First-principles data

Formula, System, Method, Remark, Result
"unsupported monoclinic θ-Al2O3(001) film (C2/m, 6 cation layers)", "Miller indices referred to a 11.8 × 2.9 × 5.6 Å cell, 2×1 surface cell, 3 H2O adsorbed per 34 Å² cell on each surface", r2SCAN+rVV10, not checked against measurements; some molecules are loosely bound and turn easily; sensitive to the arrangement of H, "average Bader charge on the cations of cation plane 1, counting from the surface of higher vacuum energy 2.50 e; average Bader charge on the cations of cation plane 2, counting from the surface of higher vacuum energy 2.50 e; average Bader charge on the cations of cation plane 3, counting from the surface of higher vacuum energy 2.50 e; average Bader charge on the cations of cation plane 4, counting from the surface of higher vacuum energy 2.50 e; average Bader charge on the cations of cation plane 5, counting from the surface of higher vacuum energy 2.50 e; average Bader charge on the cations of cation plane 6, counting from the surface of higher vacuum energy 2.50 e"
layered hexagonal (held flat) Al0.75Sc0.25N with La on 16.7% of the cation sites, "stress-free, one quasi-random Al28Sc12La8N48 cell", r²SCAN, the same calculation in HSE06 missed its lab check, calculated VBM–CBM gap (counting any defect levels) 1.69 eV
the reaction Ti(HF)(NH)F3* → Ti(NH)F3* + HF* on N/Ti-terminated TiN(100), -, r2SCAN+rVV10//rev-vdW-DF2, the same calculation in rev-vdW-DF2 missed its lab check; freeing the products takes more than this barrier; a reactant or product has no intact minimum, activation barrier relative to the adsorbed reactant 0.33 eV
"4H-SiC(0001), with one H on each top Si atom", "etch step (*C)3SiH + H(g) → (*C)2SiH2 + *C• (H• breaking the Si-C back bond, from the Si side), 0.98 nm² cell", rev-vdW-DF2//r2SCAN+rVV10, r2SCAN+rVV10 missed its lab check on barriers; a lower path may exist; on the hexagonally stacked one of this polytype's two terraces; semilocal DFT tends to lower or remove radicals' barriers, barrier height ΔE‡ above the adsorbed pre-reaction complex 0.38 eV; transition state energy ETS referenced to the free reactants 0.31 eV; reverse activation barrier -0.04 eV; effective barrier (largest energy rise from an earlier to a later state along the pathway) 0.42 eV